Calculated properties

rev-vdW-DF2//r2SCAN+rVV10 predicts that the etch reaction LaCl3(s) + 2 Hhfac(g) → LaCl(hfac)2(g) + 2 HCl(g) of solid LaCl3 (P63/m) (remark: only r2SCAN+rVV10 has a lab check's verdict) has an overall reaction energy per removed atom of 2.21 eV.
r2SCAN+rVV10 gives a single Mo adatom on a bilayer of W adopting the in-plane lattice of Mo(110) (remark: not checked against measurements; the added element's arrangement is assumed) a hopping barrier along the easiest diffusion direction of 0.795 eV.
r2SCAN on HSE06 geometries gives Ge_N in wurtzite AlN (+2 charge state, S = 3/2, near-C3v symmetry) an integrated spin density summed over all Al sites of 0.63 electrons, an integrated spin density summed over all Ge sites of 1.38 electrons and an integrated spin density summed over all N sites of 0.99 electrons.
r2SCAN with spin–orbit coupling predicts that orthorhombic Ru2Si (Pnma, orthorhombic) (remark: not checked against measurements) has a ρλ along the a axis at constant λ of 16.7 ×10⁻¹⁶ Ω m², a ρ₀λ product along b (constant mean free path approximation) of 9.24 ×10⁻¹⁶ Ω m², a ρ₀λ product along c (constant mean free path approximation) of 16.6 ×10⁻¹⁶ Ω m² and an orientation-averaged ρ₀λ figure of merit in the constant-mean-free-path approximation of 13.1 ×10⁻¹⁶ Ω m².
LDA gives polar orthorhombic (Pca21) HfO2 with Al on 6.25% of the cation sites and compensating vacancies on 1.56% of the O sites ((111) film at 0% biaxial strain, one quasi-random Hf30Al2O63 cell) (remark: not checked against measurements) a lattice parameter a of 5.167 Å, a b-axis length of 4.961 Å and a lattice constant c of 4.976 Å.
BEEF-vdW on rev-vdW-DF2 geometries gives an ordered monolayer of the alcohol C8H18O (R-OH → RO* + H*, R = octyl, H* on a surface anion) on bare α-Al2O3(0001) (remark: not checked against measurements; a small difference, which magnifies errors; at one density or more, protons moved, so the layer isn't quite the equation's product; at one density or more, a surface atom has sunk, which raises the work function, and another form may be as low) a ΔE_rxn per additional molecule for a coverage change from 2.56 to 3.41 nm⁻² (exothermic if negative) of -1.8 eV and a ΔE_rxn per additional molecule for a coverage change from 3.41 to 5.11 nm⁻² (exothermic if negative) of -2.3 eV.
ωB97M-V/C-PCM//B3LYP-D4 predicts that hydrolytic cleavage of the silicon–carbon bond in Si(CH2SiH3)2(OH)-CH2SiH3 (a molecular model for SiC or SiCO) by liquid water (+3 explicit H2O, pure H2O, direct, no adduct) (remark: this method missed its lab check) has a ΔG‡ at 25 °C (maximum rise in G from the reactants or any prior minimum) of 187.0 kJ/mol and a log₁₀(k_TST/s⁻¹) per bond (pure H₂O, 25 °C) of -20.0.
HSE06 gives a Si vacancy near the interface of SiO2 on the polar faces of 4H-SiC (model 4) (SiO2 on carbon-face (000-1) 4H-SiC, site in the SiC 3.8 Å away from interface 2, with 4 nearest-neighbour C) (remark: one site in one model; a metastable level; the defect moves or rebonds away from this site; this method missed its lab check) an E(+1/-1) − E_V in terms of the 4H-SiC valence band edge of 2.04 eV.
r²SCAN predicts that an Al_Ti-H_i pair in anatase TiO2 (charge 0, C1 symmetry, atom: the defect's H, with 1 O as neighbours) has a H···O distance to the nearest acceptor that the O–H bond points toward of 2.08 Å, a donor–acceptor distance d(O···O) for the closest acceptor faced by O–H of 2.57 Å and a ∠O–H···O (nearest acceptor faced by O–H) of 109 degrees.
LAK on r2SCAN geometries gives Ge-doped 4H-SiC (P6₃mc, 1.56% of Si sites substituted, 7.6×10²⁰ cm⁻³) (neutral dopant in a periodic supercell, hexagonal site with 4 C neighbors, undoped r2SCAN lattice parameters, 3m site symmetry, without SOC) (remark: not checked against measurements; another form is close in energy, and other methods may prefer it) an rms electron–defect scattering matrix element of the dopant multiplied by supercell volume Ω, for q = 1.18 Å⁻¹ at 0.00 eV from the conduction band edge of 5 eV Å³.
r2SCAN+rVV10 gives an anatase TiO2 supercell of 16 formula units with 2 Ti replaced by Lu and 1 O vacancy (most stable configuration found, fully relaxed cell, P1 symmetry) (remark: not checked against measurements) an average Lu–ligand bond length of 2.151 Å, a min. Lu bond length of 2.060 Å, an effective coordination number of Lu of 5.7, a maximum Lu displacement from the ideal position of 0.06 Å, an average Ti–ligand bond length of 1.934 Å and a min. Ti bond length of 1.809 Å.
r2SCAN-D4//ωB97X-D3(BJ) gives the gas-phase dissociative electron attachment e⁻ + MoO2Me → Mo(O)Me⁻ + O (remark: not checked against measurements; a ground state's spin is unsure) a thermodynamic energy threshold E_thr at 0 K of 5.89 eV.
RPBE gives α-MoSi2 (I4/mmm, tetragonal) a (V − V_rev-vdW-DF2)/V_rev-vdW-DF2 for the relaxed structures of 1.5 %.
HSE06 on r2SCAN geometries gives a Ga atom (bonded to 4 O at 1.83 to 1.92 Å) in a-InGaZnO (In:Ga:Zn = 2:2:1) (sample 8, generated by quenching, no defect introduced) (remark: such values missed their lab check; a learned potential made the glass) a ⁷¹Ga NMR quadrupolar coupling parameter C_Q of -15.2 MHz.
DLPNO-CCSD(T)/CBS//B3LYP-D4 plus ωB97M-V/SMD solvation with no outer waters predicts that the solution equilibrium [In(H2O)6]^3+ + C3H6NO3^- <=> [In(C3H6NO3)(H2O)4]^2+ + 2 H2O with water as the solvent (ligand, in any protonation state: L-serinate) (remark: the same calculation in ωB97M-V/SMD missed its lab check; the method's mean absolute error on like measurements is 9.5 log units) has a log10 of the complex formation constant at 25 °C of 20.7.
ωB97M-V//ωB97X-D3(BJ) predicts that gaseous NiCl2(AsH3)⁻ (anion of: (arsine)dichloronickel) has a spin multiplicity of the ground state of 2.
rev-vdW-DF2 predicts that the reaction AlH3(N(CH3)3)* → AlH2(N(CH3)3)* + H* on Al-terminated θ-CuAl2(001) precovered with 15.7 Al per nm² (slab area 1.46 × 10⁻¹⁴ cm² per cell) (remark: this method missed its lab check on clean surfaces' barriers) has a reaction barrier measured from the adsorbed reactant of 0.15 eV, a TS energy vs. gas-phase reactant of -0.95 eV and a change in transition-state energy from the clean surface, with both energies relative to the gas of 0.15 eV.
PBEsol + defect scattering theory gives Cl substituting for V in an off-center position in tetragonal Al3V (I4/mmm, tetragonal) (D0_22 structure) (remark: not checked against measurements; only the initial slope, as a whole at.% may add far less) a Tr(Δρ_0)/(3c) (c → 0) of 124 μΩ cm per at.%.
PBEsol + Boltzmann transport predicts that D022 TaNi3 (I4/mmm, tetragonal) (remark: the same calculation in r2SCAN missed its lab check) has an EMFP at 295 K, ∥ a (ρλ product / phonon-limited resistivity) of 14.7 nm, a phonon-limited electron mean free path at 295 K along the c axis, calculated as ρλ divided by the phonon-limited resistivity of 12.9 nm, a current-weighted electron mean free path along the a axis at 295 K of 15.2 nm and a c-axis electron mean free path at 295 K (current-weighted average) of 14.3 nm.
RPBE//r2SCAN+rVV10 gives the removal of one surface atom as Ru(g) on O-precovered Ru(0001) (θ_O = 0.25 ML, hcp hollows, 2×2) with Cl adsorbed at 4.0 atoms/nm² (periodic surface cell, 1.01 nm² in area) (remark: not checked against measurements; a rebuilt layer, which a real surface needn't reach; an upper bound) an energy of removal at the most favourable site found, using surface ligands where any are needed of 6.71 eV.
ωB97X-D3(BJ) gives the first-order saddle point on the gas-phase ligand-exchange pathway from TaI5 + Al(C2H5)3 to Ta(C2H5)I4 + Al(C2H5)2I (on the singlet potential energy surface) a d(Ta–I) of the breaking bond of 2.83 Å, a Ta–I Mayer BO (bond being broken) of 0.86, a d(Al–C) of the breaking bond of 2.06 Å, an Al–C Mayer BO (bond being broken) of 0.71, a length of the forming Ta–C bond of 2.51 Å and a Mayer bond order of the developing tantalum–carbon bond of 0.50.
r2SCAN+rVV10 predicts that GaEt3 adsorbed on bare CoSi2(111), ending in a Si-Co-Si trilayer (molecular adsorbate, areal density 0.91 nm⁻²) (remark: not checked against measurements; at best metastable, as a reacted form is lower in r2SCAN+rVV10) has an adsorption energy (negative if bound) of -0.87 eV.
r2SCAN+rVV10 predicts that polar Pca2₁ Hf0.5Zr0.5O2 containing Gd on 6.25% of cation sites together with compensating O-site vacancies on 1.56% of O sites ((111)-oriented film at +1% biaxial strain, single Hf15Zr15Gd2O63 special quasirandom structure) has a crystal density of 8.114 g/cm3 and an effective polar phonon frequency ω_eff of 290 1/cm.
scalar-relativistic ωB97M-V predicts that an isolated neutral K–Sb atom pair (lowest state found, impact parameter b = 0, vs. E_cm) (remark: not checked against measurements) has a minimum interatomic separation R_min in a collision at 1 eV of 2.346 Å, a minimum interatomic separation R_min in a collision at 3 eV of 2.105 Å, a minimum interatomic separation R_min in a collision at 10 eV of 1.760 Å, a minimum interatomic separation R_min in a collision at 30 eV of 1.461 Å, a minimum interatomic separation R_min in a collision at 100 eV of 1.140 Å and a minimum interatomic separation R_min in a collision at 300 eV of 0.852 Å.